## ZrRh2Sn (Fm-3m), on the lattice of ZrCo2Sn
WC results
average DOS within approximately ±0.2 eV of the Fermi level: 0.856 states/eV per atom
average vF: 3.012 10⁵ m/s

## Al3Fe4Ge (P4/mmm)
PBEsol+SOC results
average DOS within approximately ±0.2 eV of the Fermi level: 0.969 states/eV per atom
largest atomic spin magnetic moment: 0.690 Bohr magnetons
magnitude of the largest atomic orbital magnetic moment: 0.037 Bohr magnetons

## Mn2CoFe3 (C2/m), (001)-plane biaxial strain: -0.8%
DFT (PBEsol) results
remark: doubtful
average DOS within approximately ±0.2 eV of the Fermi level: 1.287 states/eV per atom
spin polarization near the Fermi level: 0.06 %
largest atomic spin magnetic moment: 1.461 Bohr magnetons
E_strained − E_unstrained: 1.751 meV atom⁻¹
average in-plane stress (σxx + σyy)/2 (tensile > 0): -3.266 GPa

## FeRu2Ga (Fm-3m), at 6 GPa
LAK results
average DOS within approximately ±0.2 eV of the Fermi level: 0.870 states/eV per atom
average vF: 3.861 10⁵ m/s
spin polarization near the Fermi level: 30.29 %
largest atomic spin magnetic moment: 3.209 Bohr magnetons